DFT results

gas-phase oxidative addition Mo(EtCp)2 + NH3 → MoH(EtCp)2(NH2)
functional: ωB97X-D3(BJ)
Hirshfeld charge on the Mo in the product: 0.47 e